Within transition-state theory on HSE06//r²SCAN+rVV10 with r²SCAN+rVV10's prefactor, an isolated Ir adatom on siloxane-terminated α-quartz SiO2(0001) (remark: the same calculation in r2SCAN+rVV10 missed its lab check on barriers; it may desorb before it hops) is found to have a rate per path of hopping in the easiest direction (25 °C) of 0.0084 s⁻¹, a rate per path of hopping in the easiest direction (100 °C) of 8.3 s⁻¹, a rate per path of hopping in the easiest direction (250 °C) of 22000 s⁻¹ and a rate per path of hopping in the easiest direction (400 °C) of 1.7e+06 s⁻¹.
a single Ni atom adsorbed on a two-monolayer pseudomorphic Ni film on Ru(0001) was studied in transition-state theory on PBEsol (remark: not checked against measurements; it's partly embedded in the top layer; the added element's arrangement is assumed; the prefactor is assumed, and may be tenfold off), where its rate per path of hopping in the easiest direction (25 °C) equals 6.9e+07 s⁻¹, its rate per path of hopping in the easiest direction (100 °C) equals 8.6e+08 s⁻¹, its rate per path of hopping in the easiest direction (250 °C) equals 1.6e+10 s⁻¹ and its rate per path of hopping in the easiest direction (400 °C) equals 9e+10 s⁻¹.